Simulation summary

compound	case	theory	remark	result
a free-standing (101) film of 12 cation layers cut from polar orthorhombic (Pca21) ZrO2	polar axis c, bare, faces named by its polarization as cut	r2SCAN+rVV10	not checked against measurements; the film left that phase as it relaxed, and what it became depends on the search	out-of-plane distance between metal-ion layers 7 and 8, numbered from the positively poled face 1.808 Å; out-of-plane distance between metal-ion layers 8 and 9, numbered from the positively poled face 1.834 Å; out-of-plane distance between metal-ion layers 9 and 10, numbered from the positively poled face 1.762 Å; out-of-plane distance between metal-ion layers 10 and 11, numbered from the positively poled face 2.047 Å; out-of-plane distance between metal-ion layers 11 and 12, numbered from the positively poled face 1.502 Å
a free-standing (011) film of 8 cation layers cut from polar orthorhombic (Pca21) HfO2	polar axis c, with 4 H2O taken up on each face and 1 × (H⁺ taken off on the positive face and H⁺ added on the negative face) per 37 Å² cell	r2SCAN+rVV10	not checked against measurements	out-of-plane distance between metal-ion layers 7 and 8, numbered from the positively poled face 1.719 Å
unsupported (101) nanosheet comprising 8 cationic layers of orthorhombic Pca21-Hf0.5Zr0.5O2	polar axis: c, ordering: alternate Hf and Zr planes, adsorbate loading per face: 2 H2O per 37 Å²	r2SCAN+rVV10	not checked against measurements; it may have no barrier to the lower form; only metastable	out-of-plane distance between metal-ion layers 7 and 8, numbered from the positively poled face 1.846 Å